Within DFT (r2SCAN), Sc5IrZn4 [P4/mmm] is found to have a stiffness matrix element C11 of 110 GPa, a stiffness matrix element C12 of 101 GPa, a stiffness matrix element C13 of 77.1 GPa, a stiffness matrix element C33 of 126 GPa, a stiffness matrix element C44 of 78.3 GPa and a stiffness matrix element C66 of 74.3 GPa.
Within r²SCAN+rVV10, Sr3Rh2Bi4 [C2/m] is found to have a stiffness matrix element C44 of 14.0 GPa, a stiffness matrix element C55 of 15.2 GPa, a stiffness matrix element C66 of 34.8 GPa, a stiffness matrix element C15 of 6.7 GPa, a stiffness matrix element C25 of 5.8 GPa and a stiffness matrix element C35 of -5.8 GPa.
Within DFT (r2SCAN), Ba6Ga5O [R-3c] is found to have a stiffness matrix element C11 of 55.1 GPa, a stiffness matrix element C12 of 22.0 GPa, a stiffness matrix element C13 of 19.3 GPa, a stiffness matrix element C33 of 60.2 GPa, a stiffness matrix element C44 of 20.1 GPa and a stiffness matrix element C14 of 2.6 GPa.
C18H20N2Se2 [P-1] was studied in r²SCAN+rVV10, where its stiffness matrix element C45 equals -2.3 GPa, its stiffness matrix element C46 equals -2.7 GPa and its stiffness matrix element C56 equals 3.2 GPa.
Within r²SCAN+rVV10, C6H6BrN5 [P21] is found to have a stiffness matrix element C44 of 6.9 GPa, a stiffness matrix element C55 of 14.8 GPa, a stiffness matrix element C66 of 7.9 GPa, a stiffness matrix element C15 of 7.6 GPa, a stiffness matrix element C25 of -1.6 GPa and a stiffness matrix element C35 of 7.9 GPa.
Cd(C4H3N2Cl)2(SCN)2 [P-1] was studied in r²SCAN+rVV10, where its stiffness matrix element C24 equals -2.2 GPa, its stiffness matrix element C25 equals -2.4 GPa, its stiffness matrix element C26 equals 0.9 GPa, its stiffness matrix element C34 equals -4.8 GPa, its stiffness matrix element C35 equals 6.1 GPa and its stiffness matrix element C36 equals -2.6 GPa.
Within DFT (r2SCAN), ordered Ta0.5Nb0.5B2 [Immm] is found to have a stiffness matrix element C11 of 622 GPa, a stiffness matrix element C12 of 131 GPa, a stiffness matrix element C13 of 203 GPa, a stiffness matrix element C22 of 621 GPa, a stiffness matrix element C23 of 204 GPa and a stiffness matrix element C33 of 456 GPa.
Within DFT (r2SCAN), Ca2Cu3P4 [Ibam] is found to have a stiffness matrix element C11 of 138 GPa, a stiffness matrix element C12 of 60.3 GPa, a stiffness matrix element C13 of 54.7 GPa, a stiffness matrix element C22 of 135 GPa, a stiffness matrix element C23 of 54.5 GPa and a stiffness matrix element C33 of 167 GPa.
Within DFT (r2SCAN), Au3GeP7 [P21/m] is found to have a stiffness matrix element C46 of -10.7 GPa.
Sc3MgC4 [Immm] was studied in DFT (r2SCAN), where its stiffness matrix element C11 equals 242 GPa, its stiffness matrix element C12 equals 66.7 GPa, its stiffness matrix element C13 equals 75.1 GPa, its stiffness matrix element C22 equals 379 GPa, its stiffness matrix element C23 equals 49.6 GPa and its stiffness matrix element C33 equals 327 GPa.
Within r²SCAN+rVV10, Ga4Sb3As [I-42m] is found to have a stiffness matrix element C11 of 95.0 GPa, a stiffness matrix element C12 of 42.2 GPa, a stiffness matrix element C13 of 42.3 GPa, a stiffness matrix element C33 of 94.8 GPa, a stiffness matrix element C44 of 47.4 GPa and a stiffness matrix element C66 of 47.5 GPa.
Within DFT (r2SCAN), Ca5Zn2Bi [I4/mcm] is found to have a stiffness matrix element C11 of 49.9 GPa, a stiffness matrix element C12 of 19.8 GPa, a stiffness matrix element C13 of 27.3 GPa, a stiffness matrix element C33 of 35.3 GPa, a stiffness matrix element C44 of 24.8 GPa and a stiffness matrix element C66 of 14.5 GPa.
Mg5Ru [C2/m] was studied in DFT (r2SCAN), where its stiffness matrix element C46 equals -2.7 GPa.
Within DFT (r2SCAN), V3W2Si3 [Ibam] is found to have a stiffness matrix element C44 of 118 GPa, a stiffness matrix element C55 of 137 GPa and a stiffness matrix element C66 of 163 GPa.
Within DFT (r2SCAN), Sr2AgGe2 [C2/m] is found to have a stiffness matrix element C11 of 67.3 GPa, a stiffness matrix element C12 of 31.9 GPa, a stiffness matrix element C13 of 17.7 GPa, a stiffness matrix element C22 of 93.2 GPa, a stiffness matrix element C23 of 30.8 GPa and a stiffness matrix element C33 of 82.5 GPa.
Within r²SCAN+U, Mn3Cr3W2O16 [P1] is found to have a stiffness matrix element C45 of -1.2 GPa, a stiffness matrix element C46 of 1.9 GPa and a stiffness matrix element C56 of 8.7 GPa.
Ce7O12 [R-3] was studied in r²SCAN+U, where its stiffness matrix element C15 equals 1.5 GPa.
LaNiAl3 [Pnma] was studied in DFT (r2SCAN), where its stiffness matrix element C11 equals 155 GPa, its stiffness matrix element C12 equals 33.6 GPa, its stiffness matrix element C13 equals 50.9 GPa, its stiffness matrix element C22 equals 161 GPa, its stiffness matrix element C23 equals 53.8 GPa and its stiffness matrix element C33 equals 158 GPa.
BaCa2RhO5 [Immm] was studied in DFT (r2SCAN), where its stiffness matrix element C11 equals 302 GPa, its stiffness matrix element C12 equals 53.1 GPa, its stiffness matrix element C13 equals 86.3 GPa, its stiffness matrix element C22 equals 240 GPa, its stiffness matrix element C23 equals 66.5 GPa and its stiffness matrix element C33 equals 237 GPa.
Within r²SCAN+rVV10, Sb2OSe2 [C2/m] is found to have a stiffness matrix element C11 of 49.0 GPa, a stiffness matrix element C12 of 8.3 GPa, a stiffness matrix element C13 of 9.0 GPa, a stiffness matrix element C22 of 113 GPa, a stiffness matrix element C23 of 23.8 GPa and a stiffness matrix element C33 of 54.9 GPa.
Within DFT (r2SCAN), α-Sr2V2O7 is found to have a stiffness matrix element C44 of 23.7 GPa, a stiffness matrix element C55 of 23.3 GPa, a stiffness matrix element C66 of 14.8 GPa, a stiffness matrix element C14 of -7.3 GPa, a stiffness matrix element C15 of 3.6 GPa and a stiffness matrix element C16 of 1.5 GPa.
Within DFT (r2SCAN), FeRh8Pt2 [C2/m] is found to have a stiffness matrix element C11 of 457 GPa, a stiffness matrix element C12 of 200 GPa, a stiffness matrix element C13 of 141 GPa, a stiffness matrix element C22 of 395 GPa, a stiffness matrix element C23 of 205 GPa and a stiffness matrix element C33 of 453 GPa.
C16H22N10O10 [P-1] was studied in r²SCAN+rVV10, where its stiffness matrix element C11 equals 25.2 GPa, its stiffness matrix element C12 equals 4.1 GPa, its stiffness matrix element C13 equals 8.6 GPa, its stiffness matrix element C22 equals 21.0 GPa, its stiffness matrix element C23 equals 12.7 GPa and its stiffness matrix element C33 equals 46.9 GPa.
Y3IrSn3 [C2/m] was studied in DFT (r2SCAN), where its stiffness matrix element C44 equals 57.3 GPa, its stiffness matrix element C55 equals 32.4 GPa, its stiffness matrix element C66 equals 37.8 GPa, its stiffness matrix element C15 equals 0.4 GPa, its stiffness matrix element C25 equals 2.6 GPa and its stiffness matrix element C35 equals 4.5 GPa.